Relaxed structures from a DFT study of these cases:
- H2 adsorbed on amorphous Al2O3 with 7.2 OH per nm², carrying the product of O-H* + Ru(acac)2(CO)2 → O-Ru(acac)(CO)2* + Hacac
- the reaction Ru(acac)(CO)2* + H2 → RuH(CO)2* + Hacac on amorphous Al2O3 with 7.2 OH per nm², carrying the product of O-H* + Ru(acac)2(CO)2 → O-Ru(acac)(CO)2* + Hacac

They can include metastable forms and reference structures, such as a clean host or a free molecule. Learned potentials proposed many of the starting structures, and made any amorphous part.

A slab (Al72C7H34O126Ru), relaxed in r2SCAN+rVV10 with the first 104 atoms held:
240
Lattice="14.9465 0 0 -0.4733 14.8365 0 0 0 30" pbc="T T F"
H 10.179 3.767 6
H 2.469 11.185 6
H 1.038 0.044 6.199
H 8.275 7.462 6.199
H 3.041 3.541 6.731
H 10.277 10.959 6.731
O 0.355 0.411 6.761
O 10.582 3.503 6.829
O 7.592 7.829 6.761
O 2.872 10.921 6.829
H 12.92 3.476 7.071
H 5.21 10.895 7.071
O 3.419 3.941 7.52
O 10.655 11.36 7.52
H 5.532 0.909 7.611
H 12.769 8.327 7.611
O 12.959 4.206 7.703
H 6.51 6.627 7.696
O 5.249 11.624 7.703
H 13.746 14.045 7.696
O 0.907 3.279 7.923
O 9.609 5.759 7.856
O 8.144 10.697 7.923
O 1.899 13.177 7.856
O 2.869 1.349 8.008
O 5.553 1.782 8.013
O 10.105 8.767 8.008
O 12.79 9.2 8.013
O 9.796 0.95 8.106
Al 0.861 1.464 8.097
Al 9.611 2.621 8.104
O 7.967 3.343 8.13
Al 11.228 4.802 8.081
O 2.086 8.368 8.106
Al 8.097 8.883 8.097
Al 1.901 10.039 8.104
O 0.257 10.761 8.13
Al 3.518 12.22 8.081
O 6.423 5.827 8.281
O 13.659 13.245 8.281
Al 8.091 5.105 8.485
Al 0.382 12.523 8.485
Al 4.02 2.601 8.626
O 11.853 6.381 8.639
Al 11.257 10.019 8.626
O 4.143 13.8 8.639
O 14.057 1.818 8.656
O 6.348 9.236 8.656
Al 2.06 4.405 8.78
Al 10.14 7.227 8.85
Al 9.296 11.824 8.78
Al 2.43 14.646 8.85
Al 14.329 3.701 8.858
Al 6.619 11.12 8.858
O 3.364 5.818 9.201
O 10.6 13.236 9.201
Al 6.812 2.434 9.336
O 10.482 3.667 9.326
Al 14.049 9.853 9.336
O 2.772 11.086 9.326
Al 10.332 0.011 9.432
O 1.192 0.202 9.424
Al 2.622 7.429 9.432
O 8.428 7.62 9.424
O 5.396 3.583 9.509
O 0.506 5.039 9.528
Al 5.085 5.312 9.5
O 12.633 11.001 9.509
O 7.743 12.458 9.528
Al 12.322 12.73 9.5
O 2.82 3.28 9.972
O 10.057 10.698 9.972
Al 12.64 7.015 10.114
Al 4.93 14.433 10.114
O 6.635 0.832 10.174
Al 13.199 1.684 10.16
O 8.344 5.219 10.245
O 13.872 8.251 10.174
Al 5.489 9.102 10.16
O 0.634 12.638 10.245
O 11.574 0.961 10.329
O 3.864 8.38 10.329
O 13.266 3.426 10.36
O 5.556 10.844 10.36
O 3.74 0.205 10.503
O 10.977 7.623 10.503
O 8.234 2.634 10.619
O 0.524 10.053 10.619
Al 7.493 6.852 10.739
O 1.411 7.275 10.674
Al -0.217 14.27 10.739
O 8.648 14.694 10.674
Al 9.451 3.925 10.781
Al 1.741 11.344 10.781
O 5.783 6.028 10.955
O 13.02 13.446 10.955
O 13.334 5.786 11.122
O 5.624 13.205 11.122
Al 0.323 5.853 11.183
Al 7.559 13.271 11.183
O 14.385 0.993 11.252
O 6.675 8.411 11.252
Al 7.978 1.094 11.604
Al 0.268 8.512 11.604
Al 2.664 3.548 11.644
Al 9.89 10.971 11.64
Al 12.511 4.329 11.701
Al 4.804 11.749 11.705
O 10.706 4.466 11.952
O 2.999 11.892 11.951
Al 2.936 0.404 12.087
Al 11.048 0.925 12.081
Al 10.178 7.829 12.087
Al 3.34 8.338 12.08
O 1.128 4.374 12.191
O 8.615 6.941 12.226
O 8.356 11.795 12.199
O 0.908 14.348 12.207
O 4.004 4.336 12.503
O 11.24 11.759 12.478
O 9.548 1.703 12.569
O 2.827 2.091 12.574
O 0.146 6.92 12.621
O 1.844 9.124 12.563
O 10.064 9.517 12.568
O 7.381 14.332 12.62
O 12.362 2.045 12.668
Al 5.186 5.749 12.693
O 4.658 9.467 12.658
Al 12.417 13.172 12.698
O 6.628 1.69 12.764
O 13.887 9.115 12.773
Al 13.959 1.245 12.896
Al 6.254 8.66 12.898
O 3.722 6.922 13.063
O 10.955 14.345 13.057
O 11.383 7.194 13.177
O 3.652 14.581 13.19
O 6.643 4.77 13.335
O 13.897 12.194 13.313
O 12.702 4.535 13.511
O 6.226 7.072 13.535
O 5.001 11.97 13.52
O 13.464 14.492 13.536
Al 7.814 6.305 13.734
Al 0.108 13.719 13.707
Al 5.414 0.777 13.775
Al 6.648 3.106 13.832
Al 10.84 4.874 13.81
Al 12.666 8.207 13.779
Al 13.898 10.537 13.825
Al 3.146 12.33 13.806
Al 0.684 3.846 13.871
Al 7.925 11.261 13.883
O 14.488 2.515 13.96
O 6.788 9.923 13.967
Al 10.934 10.856 14.023
Al 3.677 3.437 14.052
Al 9.484 2.055 14.314
O 9.111 5.179 14.341
Al 0.342 6.883 14.326
Al 1.778 9.488 14.304
Al 7.573 14.288 14.321
Al 4.831 10.215 14.43
O 1.409 12.611 14.366
O 5.059 2.443 14.499
Al 12.554 2.794 14.461
O 10.793 3.185 14.534
O 12.315 9.876 14.491
O 3.082 10.62 14.514
H 8.699 4.28 14.67
H 0.994 11.685 14.66
O 8.073 2.917 14.804
O 2.059 3.13 14.785
O 0.11 5.207 14.805
O 0.381 10.375 14.799
O 9.328 10.56 14.765
O 1.332 0.072 14.902
O 9.492 0.324 14.871
O 3.978 5.085 14.905
Al 3.5 6.985 14.934
O 13.628 7.221 14.92
O 1.785 7.766 14.874
O 11.295 12.527 14.854
O 7.362 12.616 14.852
Al 10.747 14.41 14.929
O 5.915 14.635 14.908
O 8.533 7.475 14.982
Al 13.166 5.438 15.093
O 12.296 1.105 15.187
O 4.585 8.525 15.17
Al 5.456 12.858 15.157
O 11.393 5.759 15.34
O 3.678 13.178 15.378
Al 1.526 1.653 15.653
Al 8.79 9.084 15.686
H 11.51 12.479 15.801
O 13.114 3.793 15.941
H 4.03 5.038 15.877
Al 9.874 6.528 15.878
O 5.38 11.167 15.908
Al 2.133 13.941 15.855
H 12.413 1.057 16.146
H 4.929 8.417 16.067
H 13.92 3.405 16.343
O 10.313 8.306 16.329
H 6.148 10.748 16.35
O 3.021 0.88 16.378
O 3.569 6.656 16.683
O 10.855 14.176 16.694
O 0.35 2.217 16.797
H 11.009 8.636 16.899
O 7.718 9.789 16.865
H 7.355 1.131 17.129
H 3.558 1.172 17.114
H 10.073 14.005 17.225
O 9.203 5.814 17.282
H 3.064 7.179 17.303
O 1.427 13.335 17.301
H 1.213 12.41 17.413
H 0.105 1.639 17.521
O 11.263 11.031 17.495
H 9.062 0.874 17.574
H 9.53 4.971 17.591
C 10.124 11.146 17.631
C 8.03 0.693 17.867
H 3.71 11.467 17.94
Ru 8.318 11.271 17.993
C 7.301 14.059 18.015
H 5.213 14.384 18.042
O 8.354 13.336 18.104
C 5.972 13.615 18.087
O 6.31 11.306 18.508
C 5.552 12.323 18.454
H 7.843 1.185 18.825
C 4.115 12.063 18.762
H 3.521 12.968 18.851
C 8.748 11.082 19.744
H 4.047 11.466 19.672
O 9 10.867 20.844

A slab (Al72C7H36O126Ru), relaxed in r2SCAN+rVV10 with the first 104 atoms held:
242
Lattice="14.9465 0 0 -0.4733 14.8365 0 0 0 30" pbc="T T F"
H 10.179 3.767 6
H 2.469 11.185 6
H 1.038 0.044 6.199
H 8.275 7.462 6.199
H 3.041 3.541 6.731
H 10.277 10.959 6.731
O 0.355 0.411 6.761
O 10.582 3.503 6.829
O 7.592 7.829 6.761
O 2.872 10.921 6.829
H 12.92 3.476 7.071
H 5.21 10.895 7.071
O 3.419 3.941 7.52
O 10.655 11.36 7.52
H 5.532 0.909 7.611
H 12.769 8.327 7.611
O 12.959 4.206 7.703
H 6.51 6.627 7.696
O 5.249 11.624 7.703
H 13.746 14.045 7.696
O 0.907 3.279 7.923
O 9.609 5.759 7.856
O 8.144 10.697 7.923
O 1.899 13.177 7.856
O 2.869 1.349 8.008
O 5.553 1.782 8.013
O 10.105 8.767 8.008
O 12.79 9.2 8.013
O 9.796 0.95 8.106
Al 0.861 1.464 8.097
Al 9.611 2.621 8.104
O 7.967 3.343 8.13
Al 11.228 4.802 8.081
O 2.086 8.368 8.106
Al 8.097 8.883 8.097
Al 1.901 10.039 8.104
O 0.257 10.761 8.13
Al 3.518 12.22 8.081
O 6.423 5.827 8.281
O 13.659 13.245 8.281
Al 8.091 5.105 8.485
Al 0.382 12.523 8.485
Al 4.02 2.601 8.626
O 11.853 6.381 8.639
Al 11.257 10.019 8.626
O 4.143 13.8 8.639
O 14.057 1.818 8.656
O 6.348 9.236 8.656
Al 2.06 4.405 8.78
Al 10.14 7.227 8.85
Al 9.296 11.824 8.78
Al 2.43 14.646 8.85
Al 14.329 3.701 8.858
Al 6.619 11.12 8.858
O 3.364 5.818 9.201
O 10.6 13.236 9.201
Al 6.812 2.434 9.336
O 10.482 3.667 9.326
Al 14.049 9.853 9.336
O 2.772 11.086 9.326
Al 10.332 0.011 9.432
O 1.192 0.202 9.424
Al 2.622 7.429 9.432
O 8.428 7.62 9.424
O 5.396 3.583 9.509
O 0.506 5.039 9.528
Al 5.085 5.312 9.5
O 12.633 11.001 9.509
O 7.743 12.458 9.528
Al 12.322 12.73 9.5
O 2.82 3.28 9.972
O 10.057 10.698 9.972
Al 12.64 7.015 10.114
Al 4.93 14.433 10.114
O 6.635 0.832 10.174
Al 13.199 1.684 10.16
O 8.344 5.219 10.245
O 13.872 8.251 10.174
Al 5.489 9.102 10.16
O 0.634 12.638 10.245
O 11.574 0.961 10.329
O 3.864 8.38 10.329
O 13.266 3.426 10.36
O 5.556 10.844 10.36
O 3.74 0.205 10.503
O 10.977 7.623 10.503
O 8.234 2.634 10.619
O 0.524 10.053 10.619
Al 7.493 6.852 10.739
O 1.411 7.275 10.674
Al -0.217 14.27 10.739
O 8.648 14.694 10.674
Al 9.451 3.925 10.781
Al 1.741 11.344 10.781
O 5.783 6.028 10.955
O 13.02 13.446 10.955
O 13.334 5.786 11.122
O 5.624 13.205 11.122
Al 0.323 5.853 11.183
Al 7.559 13.271 11.183
O 14.385 0.993 11.252
O 6.675 8.411 11.252
Al 7.978 1.094 11.604
Al 0.268 8.512 11.604
Al 2.661 3.552 11.643
Al 9.9 10.972 11.642
Al 12.511 4.329 11.7
Al 4.801 11.751 11.697
O 10.708 4.469 11.95
O 2.995 11.876 11.954
Al 2.943 0.411 12.09
Al 11.05 0.92 12.083
Al 10.174 7.829 12.085
Al 3.338 8.33 12.086
O 1.126 4.377 12.195
O 8.611 6.944 12.224
O 8.363 11.791 12.189
O 0.912 14.35 12.209
O 4.005 4.335 12.5
O 11.245 11.757 12.498
O 9.553 1.705 12.567
O 2.817 2.099 12.579
O 0.142 6.92 12.618
O 1.84 9.119 12.568
O 10.069 9.516 12.567
O 7.383 14.34 12.62
O 12.363 2.046 12.665
Al 5.182 5.748 12.69
O 4.652 9.442 12.681
Al 12.426 13.168 12.691
O 6.644 1.697 12.775
O 13.877 9.113 12.771
Al 13.957 1.241 12.899
Al 6.252 8.654 12.894
O 3.71 6.912 13.072
O 10.964 14.34 13.064
O 11.375 7.185 13.178
O 3.673 14.611 13.18
O 6.642 4.773 13.331
O 13.891 12.187 13.32
O 12.703 4.539 13.511
O 6.215 7.068 13.53
O 4.992 11.941 13.501
O 13.474 14.487 13.535
Al 7.805 6.304 13.729
Al 0.117 13.71 13.71
Al 5.431 0.782 13.785
Al 6.652 3.113 13.837
Al 10.841 4.889 13.804
Al 12.658 8.203 13.778
Al 13.887 10.529 13.832
Al 3.137 12.273 13.811
Al 0.687 3.842 13.876
Al 7.931 11.25 13.875
O 14.487 2.513 13.963
Al 3.678 3.427 14.044
O 6.793 9.91 13.961
Al 10.92 10.848 14.041
Al 9.487 2.065 14.31
O 9.114 5.189 14.332
Al 0.335 6.877 14.321
Al 1.771 9.473 14.31
O 1.408 12.583 14.348
Al 7.581 14.296 14.326
O 5.066 2.448 14.502
Al 12.554 2.8 14.457
O 10.799 3.192 14.532
O 12.305 9.867 14.502
Al 4.848 10.187 14.465
O 3.091 10.584 14.543
H 8.7 4.28 14.659
H 0.981 11.669 14.658
O 8.087 2.945 14.799
O 2.062 3.123 14.792
O 0.109 5.204 14.808
O 0.372 10.357 14.802
O 9.317 10.544 14.773
O 7.357 12.618 14.794
O 1.34 0.046 14.92
O 9.502 0.339 14.876
O 3.983 5.076 14.91
Al 3.491 6.972 14.941
O 13.625 7.219 14.917
O 1.775 7.757 14.878
O 11.24 12.506 14.901
Al 10.743 14.398 14.932
O 5.919 14.625 14.918
O 8.501 7.472 14.984
Al 13.161 5.441 15.095
Al 5.466 12.837 15.087
O 12.304 1.104 15.176
O 4.591 8.492 15.22
O 11.389 5.773 15.342
O 3.688 13.158 15.342
Al 1.544 1.636 15.655
Al 8.708 9.099 15.69
O 13.11 3.797 15.944
H 3.975 5.016 15.882
Al 9.855 6.539 15.862
O 5.428 11.189 15.909
H 11.317 12.441 15.869
Al 2.163 13.925 15.859
H 12.632 0.991 16.077
H 4.919 8.412 16.13
H 13.916 3.411 16.345
H 6.25 10.763 16.288
O 3.041 0.867 16.369
O 10.231 8.308 16.371
O 3.446 6.627 16.701
O 10.812 14.085 16.693
O 0.349 2.184 16.791
O 7.549 9.791 16.77
H 10.927 8.639 16.939
H 3.647 1.159 17.049
H 2.72 7.013 17.189
O 9.224 5.737 17.25
O 1.479 13.28 17.296
H 10.227 14.588 17.259
H 9.565 4.861 17.432
H 3.556 10.678 17.505
H 1.459 12.339 17.46
H 0.178 1.647 17.566
O 7.918 13.428 17.712
C 7.981 12.328 18.02
O 10.932 10.435 18.399
H 7.56 6.035 18.546
H 2.956 9.295 18.469
C 3.632 10.148 18.459
C 9.785 10.46 18.471
H 4.608 7.668 18.605
C 5.062 9.74 18.65
Ru 7.932 10.536 18.588
C 5.402 8.391 18.719
O 5.879 10.719 18.744
C 6.672 7.884 19.035
H 5.888 5.888 19.188
O 7.745 8.564 19.167
H 3.346 10.854 19.241
C 6.834 6.419 19.271
H 7.884 11.412 20.142
H 7.264 6.259 20.262
H 8.107 10.647 20.358

A slab (Al72C7H36O126Ru), relaxed in r2SCAN+rVV10 with the first 104 atoms held:
242
Lattice="14.9465 0 0 -0.4733 14.8365 0 0 0 30" pbc="T T F"
H 10.179 3.767 6
H 2.469 11.185 6
H 1.038 0.044 6.199
H 8.275 7.462 6.199
H 3.041 3.541 6.731
H 10.277 10.959 6.731
O 0.355 0.411 6.761
O 10.582 3.503 6.829
O 7.592 7.829 6.761
O 2.872 10.921 6.829
H 12.92 3.476 7.071
H 5.21 10.895 7.071
O 3.419 3.941 7.52
O 10.655 11.36 7.52
H 5.532 0.909 7.611
H 12.769 8.327 7.611
O 12.959 4.206 7.703
H 6.51 6.627 7.696
O 5.249 11.624 7.703
H 13.746 14.045 7.696
O 0.907 3.279 7.923
O 9.609 5.759 7.856
O 8.144 10.697 7.923
O 1.899 13.177 7.856
O 2.869 1.349 8.008
O 5.553 1.782 8.013
O 10.105 8.767 8.008
O 12.79 9.2 8.013
O 9.796 0.95 8.106
Al 0.861 1.464 8.097
Al 9.611 2.621 8.104
O 7.967 3.343 8.13
Al 11.228 4.802 8.081
O 2.086 8.368 8.106
Al 8.097 8.883 8.097
Al 1.901 10.039 8.104
O 0.257 10.761 8.13
Al 3.518 12.22 8.081
O 6.423 5.827 8.281
O 13.659 13.245 8.281
Al 8.091 5.105 8.485
Al 0.382 12.523 8.485
Al 4.02 2.601 8.626
O 11.853 6.381 8.639
Al 11.257 10.019 8.626
O 4.143 13.8 8.639
O 14.057 1.818 8.656
O 6.348 9.236 8.656
Al 2.06 4.405 8.78
Al 10.14 7.227 8.85
Al 9.296 11.824 8.78
Al 2.43 14.646 8.85
Al 14.329 3.701 8.858
Al 6.619 11.12 8.858
O 3.364 5.818 9.201
O 10.6 13.236 9.201
Al 6.812 2.434 9.336
O 10.482 3.667 9.326
Al 14.049 9.853 9.336
O 2.772 11.086 9.326
Al 10.332 0.011 9.432
O 1.192 0.202 9.424
Al 2.622 7.429 9.432
O 8.428 7.62 9.424
O 5.396 3.583 9.509
O 0.506 5.039 9.528
Al 5.085 5.312 9.5
O 12.633 11.001 9.509
O 7.743 12.458 9.528
Al 12.322 12.73 9.5
O 2.82 3.28 9.972
O 10.057 10.698 9.972
Al 12.64 7.015 10.114
Al 4.93 14.433 10.114
O 6.635 0.832 10.174
Al 13.199 1.684 10.16
O 8.344 5.219 10.245
O 13.872 8.251 10.174
Al 5.489 9.102 10.16
O 0.634 12.638 10.245
O 11.574 0.961 10.329
O 3.864 8.38 10.329
O 13.266 3.426 10.36
O 5.556 10.844 10.36
O 3.74 0.205 10.503
O 10.977 7.623 10.503
O 8.234 2.634 10.619
O 0.524 10.053 10.619
Al 7.493 6.852 10.739
O 1.411 7.275 10.674
Al -0.217 14.27 10.739
O 8.648 14.694 10.674
Al 9.451 3.925 10.781
Al 1.741 11.344 10.781
O 5.783 6.028 10.955
O 13.02 13.446 10.955
O 13.334 5.786 11.122
O 5.624 13.205 11.122
Al 0.323 5.853 11.183
Al 7.559 13.271 11.183
O 14.385 0.993 11.252
O 6.675 8.411 11.252
Al 7.978 1.094 11.604
Al 0.268 8.512 11.604
Al 2.66 3.551 11.642
Al 9.898 10.972 11.642
Al 12.511 4.329 11.7
Al 4.802 11.751 11.698
O 10.708 4.469 11.949
O 2.997 11.877 11.952
Al 2.943 0.409 12.089
Al 11.05 0.922 12.083
Al 10.173 7.828 12.085
Al 3.337 8.33 12.087
O 1.126 4.375 12.194
O 8.61 6.944 12.225
O 8.361 11.79 12.19
O 0.909 14.355 12.217
O 4.006 4.332 12.498
O 11.243 11.758 12.498
O 9.553 1.704 12.569
O 2.818 2.097 12.576
O 0.142 6.919 12.618
O 1.839 9.118 12.568
O 10.071 9.515 12.567
O 7.383 14.34 12.621
O 12.364 2.048 12.664
Al 5.182 5.748 12.691
O 4.652 9.44 12.682
Al 12.422 13.169 12.688
O 6.642 1.697 12.773
O 13.87 9.111 12.766
Al 13.957 1.242 12.899
Al 6.252 8.653 12.894
O 3.709 6.909 13.071
O 10.963 14.341 13.061
O 11.371 7.18 13.179
O 3.671 14.61 13.181
O 6.641 4.771 13.333
O 13.883 12.188 13.323
O 12.703 4.539 13.511
O 6.214 7.067 13.53
O 4.995 11.942 13.5
O 13.468 14.487 13.532
Al 7.804 6.303 13.73
Al 0.109 13.703 13.711
Al 5.432 0.778 13.783
Al 6.652 3.111 13.839
Al 10.841 4.893 13.804
Al 12.655 8.202 13.777
Al 13.885 10.527 13.827
Al 3.139 12.27 13.812
Al 0.686 3.842 13.876
Al 7.929 11.249 13.876
O 14.489 2.509 13.967
Al 3.679 3.425 14.041
O 6.794 9.907 13.963
Al 10.916 10.845 14.039
Al 9.488 2.065 14.313
O 9.113 5.188 14.332
Al 0.334 6.878 14.321
Al 1.77 9.476 14.312
O 1.409 12.582 14.338
Al 7.582 14.295 14.327
O 5.065 2.443 14.506
Al 12.553 2.802 14.455
O 10.797 3.195 14.531
O 12.303 9.866 14.5
Al 4.846 10.182 14.469
O 3.092 10.583 14.536
H 8.701 4.282 14.66
H 0.987 11.67 14.662
O 8.085 2.939 14.801
O 2.063 3.117 14.785
O 0.108 5.204 14.808
O 0.369 10.359 14.792
O 9.313 10.541 14.772
O 7.358 12.618 14.797
O 9.504 0.336 14.88
O 3.984 5.071 14.907
Al 3.487 6.969 14.941
O 13.623 7.219 14.915
O 1.773 7.758 14.876
O 11.222 12.505 14.902
Al 10.745 14.4 14.929
O 5.919 14.624 14.919
O 1.298 0.02 14.967
O 8.5 7.471 14.985
Al 13.16 5.442 15.096
Al 5.466 12.833 15.089
O 12.302 1.107 15.172
O 4.586 8.487 15.225
O 11.388 5.773 15.344
O 3.69 13.158 15.344
Al 1.545 1.631 15.651
Al 8.704 9.098 15.692
O 13.11 3.797 15.944
H 3.967 5.011 15.88
Al 9.854 6.539 15.865
O 5.43 11.186 15.906
H 11.281 12.446 15.872
Al 2.16 13.903 15.862
H 12.593 1.006 16.088
H 4.897 8.42 16.142
O 3.052 0.862 16.337
H 13.919 3.415 16.34
H 6.251 10.762 16.289
O 10.23 8.309 16.371
O 3.424 6.608 16.695
O 10.843 14.102 16.696
O 0.362 2.202 16.79
O 7.548 9.793 16.772
H 3.762 1.195 16.885
H 10.92 8.636 16.949
H 2.713 7.02 17.184
O 9.219 5.743 17.254
O 1.595 13.123 17.283
H 10.206 14.547 17.255
H 9.558 4.869 17.447
H 3.506 10.83 17.542
H 0.254 1.764 17.634
H 0.682 13.136 17.56
O 7.996 13.399 17.75
C 8.02 12.298 18.055
H 7.453 6.04 18.462
H 4.502 7.746 18.54
H 2.896 9.423 18.459
C 3.595 10.257 18.47
O 10.912 10.319 18.513
C 9.763 10.372 18.542
C 5.012 9.804 18.632
Ru 7.911 10.504 18.608
C 5.316 8.443 18.668
O 5.864 10.752 18.735
H 5.735 5.907 18.978
C 6.567 7.888 18.973
C 6.685 6.409 19.15
O 7.658 8.531 19.147
H 3.331 10.943 19.276
H 7.039 6.195 20.161
H 7.862 11.365 20.171
H 8.038 10.587 20.384

A slab (Al72C7H34O126Ru), relaxed in r2SCAN+rVV10 with the first 104 atoms held:
240
Lattice="14.9465 0 0 -0.4733 14.8365 0 0 0 30" pbc="T T F"
H 10.179 3.767 6
H 2.469 11.185 6
H 1.038 0.044 6.198
H 8.275 7.462 6.198
H 3.041 3.541 6.731
H 10.277 10.959 6.731
O 0.355 0.411 6.761
O 10.582 3.503 6.828
O 7.592 7.829 6.761
O 2.872 10.921 6.828
H 12.92 3.476 7.071
H 5.21 10.894 7.071
O 3.419 3.941 7.52
O 10.655 11.36 7.52
H 5.532 0.909 7.611
H 12.769 8.327 7.611
O 12.959 4.206 7.703
H 6.51 6.627 7.696
O 5.249 11.624 7.703
H 13.746 14.045 7.696
O 0.908 3.279 7.923
O 9.609 5.759 7.856
O 8.144 10.697 7.923
O 1.899 13.177 7.856
O 2.869 1.349 8.008
O 5.553 1.782 8.013
O 10.106 8.767 8.008
O 12.79 9.2 8.013
O 9.796 0.95 8.106
Al 0.861 1.464 8.097
Al 9.611 2.621 8.104
O 7.967 3.343 8.13
Al 11.228 4.802 8.081
O 2.086 8.368 8.106
Al 8.097 8.882 8.097
Al 1.901 10.039 8.104
O 0.257 10.761 8.13
Al 3.518 12.22 8.081
O 6.422 5.827 8.281
O 13.659 13.245 8.281
Al 8.092 5.105 8.485
Al 0.382 12.523 8.485
Al 4.02 2.601 8.626
O 11.853 6.381 8.639
Al 11.257 10.019 8.626
O 4.143 13.8 8.639
O 14.058 1.818 8.656
O 6.348 9.236 8.656
Al 2.06 4.405 8.78
Al 10.14 7.227 8.85
Al 9.296 11.824 8.78
Al 2.43 14.646 8.85
Al 14.329 3.702 8.858
Al 6.62 11.12 8.858
O 3.364 5.818 9.201
O 10.6 13.236 9.201
Al 6.812 2.434 9.336
O 10.482 3.667 9.326
Al 14.048 9.853 9.336
O 2.772 11.086 9.326
Al 10.332 0.011 9.432
O 1.192 0.202 9.424
Al 2.622 7.429 9.432
O 8.428 7.62 9.424
O 5.396 3.583 9.509
O 0.506 5.039 9.528
Al 5.085 5.312 9.5
O 12.633 11.001 9.509
O 7.743 12.458 9.528
Al 12.322 12.73 9.5
O 2.82 3.28 9.972
O 10.057 10.698 9.972
Al 12.64 7.015 10.114
Al 4.93 14.433 10.114
O 6.635 0.832 10.174
Al 13.199 1.684 10.16
O 8.344 5.219 10.245
O 13.872 8.251 10.174
Al 5.489 9.102 10.16
O 0.634 12.638 10.245
O 11.574 0.961 10.329
O 3.864 8.38 10.329
O 13.266 3.426 10.36
O 5.556 10.844 10.36
O 3.74 0.205 10.503
O 10.977 7.623 10.503
O 8.234 2.634 10.619
O 0.524 10.052 10.619
Al 7.493 6.852 10.739
O 1.411 7.275 10.674
Al -0.216 14.27 10.739
O 8.648 14.694 10.674
Al 9.451 3.925 10.782
Al 1.741 11.344 10.782
O 5.783 6.028 10.955
O 13.02 13.446 10.955
O 13.334 5.786 11.122
O 5.624 13.205 11.122
Al 0.322 5.853 11.183
Al 7.559 13.271 11.183
O 14.385 0.993 11.252
O 6.675 8.411 11.252
Al 7.978 1.094 11.604
Al 0.268 8.512 11.604
Al 2.659 3.546 11.642
Al 9.898 10.977 11.642
Al 12.513 4.329 11.698
Al 4.801 11.748 11.698
O 2.997 11.894 11.946
O 10.708 4.461 11.953
Al 2.937 0.405 12.084
Al 11.054 0.921 12.086
Al 10.175 7.835 12.089
Al 3.337 8.333 12.083
O 1.123 4.373 12.186
O 8.617 6.937 12.22
O 8.363 11.796 12.196
O 0.905 14.352 12.217
O 4.005 4.33 12.491
O 11.241 11.756 12.505
O 9.553 1.7 12.57
O 2.814 2.089 12.571
O 0.143 6.921 12.619
O 1.843 9.128 12.557
O 10.055 9.524 12.58
O 7.381 14.341 12.621
O 12.37 2.045 12.668
Al 5.182 5.748 12.702
O 4.651 9.456 12.663
Al 12.419 13.168 12.686
O 6.633 1.697 12.767
O 13.882 9.119 12.773
Al 13.961 1.241 12.9
Al 6.247 8.654 12.894
O 3.722 6.919 13.066
O 10.961 14.339 13.067
O 11.385 7.203 13.173
O 3.66 14.597 13.185
O 6.651 4.767 13.322
O 13.881 12.193 13.327
O 12.709 4.523 13.506
O 6.23 7.071 13.544
O 4.995 11.962 13.504
O 13.463 14.487 13.531
Al 7.818 6.291 13.725
Al 0.102 13.705 13.713
Al 5.427 0.777 13.773
Al 6.65 3.109 13.836
Al 10.84 4.861 13.806
Al 12.666 8.21 13.782
Al 13.887 10.534 13.834
Al 3.138 12.31 13.802
Al 0.688 3.85 13.867
O 6.769 9.929 13.949
Al 7.92 11.251 13.878
O 14.512 2.495 13.98
Al 3.687 3.443 14.044
Al 10.897 10.835 14.046
Al 9.485 2.054 14.314
O 9.114 5.162 14.343
Al 0.346 6.888 14.325
Al 1.78 9.49 14.3
O 1.411 12.604 14.347
Al 7.583 14.293 14.326
Al 4.838 10.205 14.443
O 5.061 2.439 14.506
Al 12.558 2.793 14.464
O 10.8 3.175 14.538
O 12.301 9.874 14.498
O 3.088 10.62 14.515
H 8.695 4.258 14.662
H 0.995 11.683 14.666
O 8.078 2.921 14.804
O 2.069 3.138 14.772
O 0.112 5.208 14.797
O 0.38 10.374 14.791
O 9.284 10.524 14.799
O 7.352 12.62 14.807
O 9.504 0.331 14.884
O 4.027 5.085 14.877
Al 3.501 6.983 14.945
O 13.631 7.222 14.917
O 1.784 7.772 14.862
O 11.174 12.492 14.913
Al 10.746 14.395 14.94
O 5.919 14.633 14.916
O 1.285 0.035 14.961
O 8.572 7.456 14.951
Al 13.175 5.441 15.082
Al 5.463 12.846 15.094
O 12.318 1.101 15.18
O 4.55 8.527 15.202
O 11.404 5.762 15.318
O 3.69 13.18 15.355
Al 1.516 1.656 15.622
Al 8.733 9.06 15.694
H 4.165 5.049 15.842
O 13.116 3.8 15.938
Al 9.898 6.531 15.867
O 5.412 11.199 15.92
H 11.203 12.43 15.884
Al 2.16 13.941 15.851
H 12.705 0.97 16.054
H 4.688 8.591 16.169
O 3.025 0.903 16.335
H 13.921 3.409 16.338
H 6.215 10.783 16.319
O 10.251 8.305 16.408
H 3.812 1.28 16.729
O 3.47 6.569 16.671
O 10.843 14.084 16.698
O 0.305 2.177 16.762
O 6.464 5.957 16.78
O 7.509 9.6 16.794
H 10.785 8.569 17.158
H 2.515 9.322 17.176
O 9.322 5.805 17.315
H 3.408 7.24 17.35
O 1.607 13.156 17.282
H 10.329 14.625 17.297
C 6.659 6.933 17.351
H 9.457 4.868 17.45
H 2.495 11.087 17.483
H 0.454 2.079 17.702
H 0.746 13.345 17.653
O 4.846 9.014 17.919
C 2.746 10.106 17.895
Ru 6.826 8.524 18.303
C 4.179 10.047 18.308
H 2.109 9.965 18.774
C 8.498 8.066 18.944
C 4.699 11.066 19.104
H 4.04 11.898 19.313
O 9.511 7.894 19.453
O 6.871 10.185 19.516
C 5.98 11.089 19.658
H 7.245 12.744 20.053
C 6.395 12.243 20.522
H 5.591 12.958 20.673
H 6.741 11.867 21.486
